First-principles data

HSE03 gives a sheet of CdCl2 (two layers, parallel, Cl over a deeper Cl) an ionization energy of 8.77 eV.

rev-vdW-DF2 gives a sheet of SnSe2 a CBM depth below vacuum of 5.44 eV.

HSE03 predicts that a freestanding sheet of GaS has an ionization energy of 6.74 eV.

PBE+D3(BJ) predicts that PtPdTe2Se2 [#6] has a density of electronic states g(E) within roughly 0.4 eV on either side of the Fermi level of 0.392 states/eV per atom.

MACE-MPA-0 (machine-learned potential) gives Mn3Cu3Sn2 [#164] (2 + 2 superlattice) a Hill shear modulus of 37.20 GPa and a Hill-averaged Young's modulus of 84.88 GPa.

SevenNet-0 (machine-learned potential) predicts that La2ScAlO6 [#123] (2 + 2 superlattice) has an E_f of -3.34 eV atom⁻¹.

PBEsol predicts that PdCuInBi [#156] has a density of electronic states g(E) within roughly 0.4 eV on either side of the Fermi level of 0.384 states/eV per atom.

PBE gives WSiGe [#65] (1 + 1 superlattice) an E_f of -0.11 eV atom⁻¹.

rev-vdW-DF2 predicts that a freestanding sheet of SnSb2Te4 has an E_f of -0.13 eV atom⁻¹.

r2SCAN predicts that SrCaScReO6 [#216] (1 + 1 superlattice) (remark: doubtful) has a net magnetization of 0.20 μ_B/atom.

LDA predicts that FeCoNi2B4 [#25] (2 + 2 superlattice) has an average nearest-neighbor distance around Co (CN = 7) of 2.097 Å.

r2SCAN gives K4Ag2AsP [Amm2] (1 + 1 superlattice) a volume of 28.9 Å^3/atom.